DFT results

With HSE06 on r2SCAN geometries, we obtain for an In atom (neighbours O at 1.99, 2.05, 2.10 and 2.14 Å; nearest metal In at 3.16 Å; 4.4 Å from the defect) at an O vacancy (charge +1; the missing O was bonded to 2 In and 2 Zn; nearest metals In at 2.2 Å, Zn at 2.4 Å, In at 2.5 Å, Zn at 2.6 Å and Ga at 3.7 Å) in a-InGaZnO4 at a low density of 5.24 g/cm³ (remark: a learned potential made the glass; this form is never the stable one in HSE06) an atomic s spin population ρs in the PAW sphere of 0.003 electrons, a p contribution to the atom's net spin in its projector augmented-wave (PAW) sphere of 0.002 electrons and an on-site d spin population (PAW sphere) of 0.001 electrons.